DFT results

Q: What does DFT (PBE) give for Cd2SnMgO4 (P4mm)?
A: The lowest zone-center optical phonon frequency (negative if imaginary) is -174.8 cm^-1.

Task: estimate the LAK result for FeCo2Pt (P-6m2) (using the FeCo2Ni cell parameters).
Answer: magnetic moment 1.61 μB per atom

Task: estimate the DFT (PBEsol) result for ordered InP0.6As0.4 (I-4m2).
Answer: G_Hill 29.71 GPa, modulus of elasticity (Hill average) 76.80 GPa, c11 108.1 GPa, c12 28.45 GPa and c13 48.74 GPa

Q: What does r2SCAN meta-GGA give for MgCdZn2S4 (P3m1)?
A: The mean atomic volume is 21.7 A^3/atom.

Task: estimate the MACE-MPA-0 (machine-learned potential) result for Mg2NbO4 (Imma) (remark: without LO-TO splitting).
Answer: ω_max(Γ) 628 cm^-1

Q: What does rSCAN give for palladium diselenide (PdSe2) (P63/mmc) (at p = 3 GPa)?
A: The average DOS within approximately ±0.2 eV of the Fermi level is 0.535 states/eV per atom.

Task: estimate the DFT (PBEsol) result for PdAgCuSb (P3m1).
Answer: (ρλ)_c 11.96 10⁻¹⁶ Ω m²

Q: What does DFT (PBEsol) give for ZrTaSi2 (Pmc21)?
A: The average DOS within approximately ±0.2 eV of the Fermi level is 0.438 states/eV per atom.

Q: What does DFT (PBEsol) give for LiTaTeO6 (Imma) (using the LiBiTeO6 cell parameters)?
A: The computed energy gap is 2.01 eV.

Q: What does DFT (PBE) give for ordered Sn0.2Si0.8C (P3m1) (+1.5% isotropic strain within the (11-20) plane)?
A: The computed energy gap is 0.53 eV.

Task: estimate the PET-MAD-S 1.6+D3(BJ) (machine-learned potential) result for Y2Sc3N5 (C2/m) (+3% biaxial strain in the (100) plane, other dimensions held).
Answer: E_strain 28.20 meV/atom and average in-plane stress (tensile positive) 11.23 GPa

Q: What does DFT (PBE) give for ordered In0.25Ga0.75As (Pm)?
A: The mean atomic volume is 25.2 A^3/atom.